First-principles data

Within transition-state theory on optB88-vdW//r2SCAN+rVV10, the reaction [C2H5S]* + Ru(tmm)(CO)3 → [C2H5S]Ru(tmm)(CO)2* + CO (Ru(tmm)(CO)3 = tricarbonyl(trimethylenemethane)ruthenium) at a full inhibitor layer of ethanethiol (bound by EtSH → C2H5S* + ½ H2; 6.1 per nm²), less one molecule per cell, on clean (111) facet of Cu (at a gas pressure of 10 Pa, in a 1.48 nm² simulation cell) (remark: not checked against measurements; from a constrained structure, not a true saddle; with estimated vibrations) is found to have a log10 of the net rate per site in s⁻¹ at 150 °C, for this reaction in the absence of competing ones of -16.5, a log10 of the net rate per site in s⁻¹ at 250 °C, for this reaction in the absence of competing ones of -13.5 and a log10 of the net rate per site in s⁻¹ at 350 °C, for this reaction in the absence of competing ones of -11.4.

The reaction O-H* + MoO2Cl2 → O-MoO2Cl* + HCl at a full inhibitor layer of tris(dimethylamino)(methyl)silane (bound by SiMe(NMe2)3 + H* → SiC5H15N2* + C2H7N; 1.4 per nm²), less one molecule per cell, on amorphous SiO₂ film surface with an areal OH density of 4.1/nm² (at a gas pressure of 10 Pa, in a 1.45 nm² simulation cell) was studied in transition-state theory on rev-vdW-DF2//r2SCAN+rVV10 (remark: not checked against measurements; one patch of a glass that a learned potential made; the slab has a lower form; with estimated vibrations), where its log10 of the net rate per site in s⁻¹ at 250 °C, for this reaction in the absence of competing ones equals -1.2, its log10 of the net rate per site in s⁻¹ at 400 °C, for this reaction in the absence of competing ones equals -1.2 and its log10 of the net rate per site in s⁻¹ at 550 °C, for this reaction in the absence of competing ones equals -1.1.